Simulation summary

Q: What does DFT (PBEsol) give for GeSb2Se2Te2 [R-3m, rhombohedral] (P = 1 GPa)?
A: The density of electronic states g(E) within roughly 0.2 eV on either side of the Fermi level is 0.433 states/eV per atom.

Task: estimate the DFT (PBEsol) result for Mn3Ag2 [I4/mmm, tetragonal] (remark: doubtful).
Answer: density of electronic states g(E) within roughly 0.2 eV on either side of the Fermi level 0.885 states/eV per atom, spin polarisation of the electronic states near the Fermi level -9.79 %, Hill shear modulus 60.60 GPa, aggregate Young's modulus Y (VRH) 156.9 GPa, elastic stiffness coefficient c11 260.7 GPa and elastic stiffness coefficient c12 42.02 GPa